Simulation summary

We ran PBEsol + Landauer transport on Mg at the Σ5 (310)[001] symmetric tilt grain boundary in bcc W (substituting for W, 6.3 solute atoms per nm²) (remark: the same calculation in r2SCAN missed its lab check on pure metals' clean boundaries; the solute changed the boundary's structure; may not be converged) and found that its excess specific resistance relative to the clean boundary is 1.26 fΩ m², its area-normalized resistance is 2.28 fΩ m², its mean probability of electron backscattering at the interface is 68.5 % and its area-normalised Landauer conductance, G/A is 0.2998 ×10¹⁵ S/m².
We ran PBEsol + Landauer transport on the Mg-decorated Σ7(321)/[-111] STGB in fcc-Cu (substitutional at Cu site, 1.05 solute atoms/nm²) (remark: the same calculation in r2SCAN missed its lab check on pure metals' clean boundaries; may not be converged) and found that its excess specific resistance relative to the clean boundary is -0.015 fΩ m², its area-normalized resistance is 0.140 fΩ m², its mean probability of electron backscattering at the interface is 13.8 % and its area-normalised Landauer conductance, G/A is 0.9875 ×10¹⁵ S/m².
We ran PBEsol + Landauer transport on Co substituting for Ni at the Σ3 (111)[1-10] symmetric tilt grain boundary in CsCl-type NiAl (7.04 solute atoms per nm²) (remark: the same calculation in r2SCAN missed its lab check on pure metals' clean boundaries; what a magnetic solute adds depends strongly on the functional; the functionals differ on the solute's moment; may not be converged; its magnetic state is unsure) and found that its excess specific resistance relative to the clean boundary is 0.243 fΩ m², its area-normalized resistance is 0.922 fΩ m², its mean probability of electron backscattering at the interface is 50.0 % and its area-normalised Landauer conductance, G/A is 0.5420 ×10¹⁵ S/m².
When S at the hcp Ru Σ7(0001) twist boundary (substitutional at Ru site, 2.26 solute atoms/nm²) is calculated with r2SCAN + Landauer transport (remark: this method missed its lab check on pure metals' clean boundaries; the solute changed the boundary's structure; may not be converged), the excess specific resistance relative to the clean boundary is 0.024 fΩ m², the area-normalized resistance is 0.651 fΩ m², the mean probability of electron backscattering at the interface is 52.3 % and the area-normalised Landauer conductance, G/A is 0.8040 ×10¹⁵ S/m².
We ran LAK + Landauer transport on Mg at the Σ9 (221)[1-10] symmetric tilt grain boundary in bcc Mo (substituting for Mo, 3.36 solute atoms per nm²) (remark: the same calculation in r2SCAN missed its lab check on pure metals' clean boundaries; may not be converged) and found that its excess specific resistance relative to the clean boundary is 0.246 fΩ m², its area-normalized resistance is 1.19 fΩ m², its mean probability of electron backscattering at the interface is 57.8 % and its area-normalised Landauer conductance, G/A is 0.4857 ×10¹⁵ S/m².
When the O-decorated Σ7(321)/[-111] STGB in fcc-Ir (substitutional at Ir site, 3.62 solute atoms/nm²) is calculated with PBEsol + SOC + Landauer transport (remark: the same calculation in r2SCAN missed its lab check on pure metals' clean boundaries; may not be converged), the excess specific resistance relative to the clean boundary is 0.092 fΩ m², the area-normalized resistance is 0.835 fΩ m², the mean probability of electron backscattering at the interface is 61.5 % and the area-normalised Landauer conductance, G/A is 0.7360 ×10¹⁵ S/m².
We ran r2SCAN + Landauer transport on the MnP-type NiSi (101) twin boundary with W in place of Ni (solute coverage 0.99 atoms/nm²) (remark: this method missed its lab check on pure metals' clean boundaries; a lower structure may exist; may not be converged) and found that its excess specific resistance relative to the clean boundary is 0.32 fΩ m², its area-normalized resistance is 2.00 fΩ m², its mean probability of electron backscattering at the interface is 55.5 % and its area-normalised Landauer conductance, G/A is 0.2778 ×10¹⁵ S/m².
We ran PBEsol + Landauer transport on W at the Σ9 (114)[1-10] symmetric tilt grain boundary in fcc Rh (substituting for Rh, 0.82 solute atoms per nm²) (remark: the same calculation in r2SCAN missed its lab check on pure metals' clean boundaries; may not be converged) and found that its excess specific resistance relative to the clean boundary is 0.023 fΩ m², its area-normalized resistance is 0.442 fΩ m², its mean probability of electron backscattering at the interface is 51.0 % and its area-normalised Landauer conductance, G/A is 1.154 ×10¹⁵ S/m².
We ran r2SCAN + Landauer transport on RuAl (CsCl structure) Σ3 (111)[1-10] STGB containing Ti substituted for Al (solute coverage 1.62 atoms/nm²) (remark: this method missed its lab check on pure metals' clean boundaries; the solute hardly binds there; the solute's site lies off the boundary plane; may not be converged) and found that its excess specific resistance relative to the clean boundary is 0.010 fΩ m², its area-normalized resistance is 1.52 fΩ m², its mean probability of electron backscattering at the interface is 67.8 % and its area-normalised Landauer conductance, G/A is 0.4472 ×10¹⁵ S/m².
When substitutional Mo on Ti sites at the (113) twin boundary in C54 TiSi2 (solute density 1.4 per nm², axis labels chosen so that a < b < c) is calculated with r2SCAN + Landauer transport (remark: this method missed its lab check on pure metals' clean boundaries; the solute hardly binds there; the solute's site lies off the boundary plane; may not be converged), the excess specific resistance relative to the clean boundary is 0.25 fΩ m², the area-normalized resistance is 1.92 fΩ m², the mean probability of electron backscattering at the interface is 53.6 % and the area-normalised Landauer conductance, G/A is 0.2789 ×10¹⁵ S/m².
We ran LAK + Landauer transport on Ni substituting for Cu at the Σ5 (310)[001] symmetric tilt grain boundary in θ-CuAl2 (solute coverage 2.2 atoms/nm²) (remark: the same calculation in r2SCAN missed its lab check on pure metals' clean boundaries; may include another fault beside the boundary; may not be converged) and found that its excess specific resistance relative to the clean boundary is 0.025 fΩ m², its area-normalized resistance is 0.549 fΩ m², its mean probability of electron backscattering at the interface is 33.3 % and its area-normalised Landauer conductance, G/A is 0.6063 ×10¹⁵ S/m².
We ran PBEsol + Landauer transport on fluorite CoSi2 Σ9 (221)[1-10] symmetric tilt grain boundary with W replacing Si (solute coverage 0.79 atoms/nm²) (remark: the same calculation in r2SCAN missed its lab check on pure metals' clean boundaries; may not be converged) and found that its excess specific resistance relative to the clean boundary is 0.58 fΩ m², its area-normalized resistance is 2.47 fΩ m², its mean probability of electron backscattering at the interface is 66.9 % and its area-normalised Landauer conductance, G/A is 0.2708 ×10¹⁵ S/m².
When O at the Σ3 (112)[1-10] symmetric tilt grain boundary in fcc Al (interstitial, 5.12 solute atoms per nm²) is calculated with r2SCAN + Landauer transport (remark: this method missed its lab check on pure metals' clean boundaries; the solute changed the boundary's structure; may not be converged), the excess specific resistance relative to the clean boundary is 0.243 fΩ m², the area-normalized resistance is 0.582 fΩ m², the mean probability of electron backscattering at the interface is 45.1 % and the area-normalised Landauer conductance, G/A is 0.7755 ×10¹⁵ S/m².